Calculated properties

SiH2Cl2 + SiHCl3 → SiH2ClSiCl3 + HCl (silylation, gas phase) by transition-state theory with Eckart tunneling on ωB97M-V//ωB97X-D3(BJ) (remark: not checked against measurements) -> log10 of the rate constant in cm³ molecule⁻¹ s⁻¹ (100 °C, high-pressure limit) -51.3, log10 of the rate constant in cm³ molecule⁻¹ s⁻¹ (200 °C, high-pressure limit) -43.6, log10 of the rate constant in cm³ molecule⁻¹ s⁻¹ (300 °C, high-pressure limit) -38.4, log10 of the rate constant in cm³ molecule⁻¹ s⁻¹ (400 °C, high-pressure limit) -34.8
TaBr5 + SiH2Cl2 → Ta(SiHCl2)Br4 + HBr (silylation, gas phase) by transition-state theory with Eckart tunneling on PW6B95-D3(BJ)//ωB97X-D3(BJ) (remark: not checked against measurements) -> log10 of the rate constant in cm³ molecule⁻¹ s⁻¹ (100 °C, high-pressure limit) -32.7, log10 of the rate constant in cm³ molecule⁻¹ s⁻¹ (200 °C, high-pressure limit) -28.9, log10 of the rate constant in cm³ molecule⁻¹ s⁻¹ (300 °C, high-pressure limit) -26.4, log10 of the rate constant in cm³ molecule⁻¹ s⁻¹ (400 °C, high-pressure limit) -24.6
the gas-phase ligand exchange AlF3 + SiH2Cl2 → AlHF2 + SiHCl2F by transition-state theory with Eckart tunneling on PW6B95-D3(BJ)//ωB97X-D3(BJ) (remark: not checked against measurements) -> log10 of the rate constant in cm³ molecule⁻¹ s⁻¹ (100 °C, high-pressure limit) -18.2, log10 of the rate constant in cm³ molecule⁻¹ s⁻¹ (200 °C, high-pressure limit) -17.4, log10 of the rate constant in cm³ molecule⁻¹ s⁻¹ (300 °C, high-pressure limit) -16.8, log10 of the rate constant in cm³ molecule⁻¹ s⁻¹ (400 °C, high-pressure limit) -16.4
the gas-phase abstraction GeCl2 + SiH3 → GeCl + SiH3Cl by transition-state theory with Eckart tunneling on PBE0-D3(BJ)//ωB97X-D3(BJ) (remark: overstated, as the saddle lies below the reactants) -> log10 of the rate constant in cm³ molecule⁻¹ s⁻¹ (100 °C, high-pressure limit) -9.4, log10 of the rate constant in cm³ molecule⁻¹ s⁻¹ (200 °C, high-pressure limit) -9.4, log10 of the rate constant in cm³ molecule⁻¹ s⁻¹ (300 °C, high-pressure limit) -9.6, log10 of the rate constant in cm³ molecule⁻¹ s⁻¹ (400 °C, high-pressure limit) -10.0
the gas-phase ligand exchange TiBr4 + SiCl4 → TiBr3Cl + SiBrCl3 by transition-state theory with Eckart tunneling on r2SCAN-D4//ωB97X-D3(BJ) (remark: not checked against measurements) -> log10 of the rate constant in cm³ molecule⁻¹ s⁻¹ (100 °C, high-pressure limit) -32.7, log10 of the rate constant in cm³ molecule⁻¹ s⁻¹ (200 °C, high-pressure limit) -28.8, log10 of the rate constant in cm³ molecule⁻¹ s⁻¹ (300 °C, high-pressure limit) -26.3, log10 of the rate constant in cm³ molecule⁻¹ s⁻¹ (400 °C, high-pressure limit) -24.5
gas-phase reaction Ru(C6H6) + C6H5OH → RuH(OC6H5)(C6H6), second reactant: a molecular model of a phenolic hydroxyl; surface modeled: an oxidised carbon mask, or a resist by transition-state theory with Eckart tunneling on PBE0-D3(BJ)//ωB97X-D3(BJ) (ωB97X-V for some structures) (remark: not checked against measurements; another of the model's groups binds in the highest saddle, which may lie too low; needs a change of spin, so may be far slower; overstated, as the saddle lies below the reactants) -> log10 of the rate constant in cm³ molecule⁻¹ s⁻¹ (100 °C, singlet path, high-pressure limit) -9.6, log10 of the rate constant in cm³ molecule⁻¹ s⁻¹ (200 °C, singlet path, high-pressure limit) -10.3, log10 of the rate constant in cm³ molecule⁻¹ s⁻¹ (300 °C, singlet path, high-pressure limit) -11.2, log10 of the rate constant in cm³ molecule⁻¹ s⁻¹ (400 °C, singlet path, high-pressure limit) -11.8
gas-phase protolysis Rh(CH2CHCHCH2)Cp + N2H4 → Rh(CH2CHCHCH2)(NH2NH) + CpH by transition-state theory with Eckart tunneling on r2SCAN-D4//ωB97X-D3(BJ) (remark: the same calculation in ωB97M-V missed its lab check on rates) -> log10 of the rate constant in cm³ molecule⁻¹ s⁻¹ (100 °C, high-pressure limit) -30.7, log10 of the rate constant in cm³ molecule⁻¹ s⁻¹ (200 °C, high-pressure limit) -27.4, log10 of the rate constant in cm³ molecule⁻¹ s⁻¹ (300 °C, high-pressure limit) -25.2, log10 of the rate constant in cm³ molecule⁻¹ s⁻¹ (400 °C, high-pressure limit) -23.6
gas-phase addition of HI to MoOF4 to form Mo(OH)F4I by transition-state theory with Eckart tunneling on PBE0-D3(BJ)//ωB97X-D3(BJ) (remark: not checked against measurements; may be far slower at low pressure) -> log10 of the rate constant in cm³ molecule⁻¹ s⁻¹ (100 °C, high-pressure limit) -27.4, log10 of the rate constant in cm³ molecule⁻¹ s⁻¹ (200 °C, high-pressure limit) -24.4, log10 of the rate constant in cm³ molecule⁻¹ s⁻¹ (300 °C, high-pressure limit) -22.4, log10 of the rate constant in cm³ molecule⁻¹ s⁻¹ (400 °C, high-pressure limit) -21.0